{"formula": "MgZnSe2", "sg": "P-4m2, no. 115", "case": "Ta substituting for Mg (Ta_{Mg}), an ordered alloy", "xc": "HSE06", "photoluminescence linewidth at 300 K for recombination of a conduction-band electron with the defect in charge state +2 [eV]": 0.32}